Simulation summary

LAK on r2SCAN geometries gives the metal with the most spin at interstitial H (charge 0; with a neutral H atom or a hole on O) in reduced-density amorphous InGaZnO4 (ρ = 5.53 g cm⁻³) (remark: a learned potential made the glass; the isotropic part lacks core polarization; such forms are almost never the stable ones; most sites ionize in HSE06) an isotropic ⁶⁷Zn hyperfine coupling (mean over 9 sites where that is Zn) of -48.0 MHz, an isotropic ⁶⁷Zn hyperfine coupling (lowest of 9 sites where that is Zn) of -73.0 MHz, an isotropic ⁶⁷Zn hyperfine coupling (highest of 9 sites where that is Zn) of -7.0 MHz and a scatter (1σ) of the isotropic ⁶⁷Zn hyperfine coupling (over 9 sites where that is Zn) of 20 MHz.